In$_3$Ga$_2$P$_4$Sb(010) surface in Cm, #8, 6.2 Å film by r2SCAN -> EA 4.6 eV
SrCuMnSe$_3$ in Cmcm, #63 by r²SCAN+rVV10 -> D(E) averaged from about 0.4 eV below to about 0.4 eV above E$_F$ 0.433 states/eV per atom, degree of spin polarisation around E$_F$ 72.74 %, largest single-site spin moment (m$_{max}$) 4.241 μ_B
MnFe$_4$(010) surface in Fmmm, #69, 3.9 Å film by SevenNet-0 (machine-learned potential) -> surface energy γ 1.6 J/m²
Hf$_2$PtGa$_2$ in C2/m, #12, Y substituting for Hf (10-fold site), 1 in 12 by SOGGA11 (remark: doubtful: it includes the strain energy of another functional's geometry) -> substitutional energy -0.2 eV
MgLa2Zn3Al4 in C222 by optB86b-vdW -> D(E) averaged from about 0.4 eV below to about 0.4 eV above E$_F$ 0.347 states/eV per atom
TiPt$_2$CuAl$_2$ in P2/m, #10, neutral Ti-on-Pt antisite (13-fold site), 36-atom cell by PBEsol -> D(E) averaged from about 0.4 eV below to about 0.4 eV above E$_F$ 0.520 states/eV per atom
CoAl$_{11}$ in P$\bar{3}$m1, #164, neutral Al-on-Co antisite, 48-atom cell, Co-rich by MS0 (remark: doubtful: it includes the strain energy of another functional's geometry) -> ΔE$_f$ 0.8 eV
NaLiMn$_3$Te$_4$ in Cm, #8 by SCAN (remark: doubtful: it includes the strain energy of another functional's geometry) -> ΔH$_f$ -0.6 eV per atom